1. orthorhombic Hf6 In1 Zr1 (Amm2, orthorhombic): DFT (r2SCAN) nearest neighbours (Hf–Hf) 3.08 Å, nearest neighbours (Hf–In) 3.14 Å, nearest neighbours (Hf–Zr) 3.14 Å
2. tetragonal Ga2 Ti1 V1 (P4/mmm, tetragonal): DFT (r2SCAN) nearest neighbours (Ga–Ga) 2.74 Å, nearest neighbours (Ti–V) 2.74 Å
3. orthorhombic Ni5 Ti1 (Cmmm, orthorhombic): DFT (r2SCAN) nearest neighbours (Ni–Ni) 2.44 Å, nearest neighbours (Ti–Ni) 2.50 Å
4. rhombohedral Ge1 N1 Ti6 (R$\bar{3}$m, rhombohedral): DFT (r2SCAN) nearest neighbours (Ti–N) 2.05 Å, nearest neighbours (Ti–Ge) 2.76 Å
5. triclinic C$_{12}$H$_{10}$F$_{13}$IN$_{2}$S (P$\bar{1}$, triclinic): r2SCAN+rVV10 nearest neighbours (H–N) 1.04 Å, nearest neighbours (C–H) 1.08 Å, nearest neighbours (C–F) 1.33 Å, nearest neighbours (C–N) 1.34 Å, nearest neighbours (C–S) 1.72 Å, nearest neighbours (H–I) 2.39 Å
6. monoclinic C$_{12}$H$_{20}$F$_{2}$GeN$_{2}$O$_{2}$ (C2/c, monoclinic): r2SCAN+rVV10 nearest neighbours (H–C) 1.09 Å, nearest neighbours (C–O) 1.26 Å, nearest neighbours (N–C) 1.33 Å, nearest neighbours (Ge–F) 1.81 Å
7. LiGeSe (R-3m): DFT (r2SCAN) nearest neighbours (Ge–Se) 2.37 Å, nearest neighbours (Li–Se) 2.48 Å
8. monoclinic Cs2 S2 Sn1 (P2$_{1}$/c, monoclinic): r2SCAN+rVV10 nearest neighbours (Sn–S) 2.50 Å, nearest neighbours (Cs–S) 3.43 Å
9. Sc5ZrCu4 (P4/mmm): DFT (r2SCAN) nearest neighbours (Sc–Cu) 2.79 Å, nearest neighbours (Zr–Zr) 3.23 Å
10. orthorhombic O1 Pt1 Ti3 (Cmcm, orthorhombic): DFT (r2SCAN) nearest neighbours (Ti–O) 2.10 Å, nearest neighbours (Ti–Pt) 2.62 Å
11. orthorhombic Ag1 Au5 Zn2 (Immm, orthorhombic): DFT (r2SCAN) nearest neighbours (Au–Zn) 2.55 Å, nearest neighbours (Ag–Ag) 2.98 Å
12. tetragonal Ni1 Pd1 Sn4 (P4/mmm, tetragonal): DFT (r2SCAN) nearest neighbours (Ni–Sn) 2.72 Å, nearest neighbours (Pd–Sn) 2.78 Å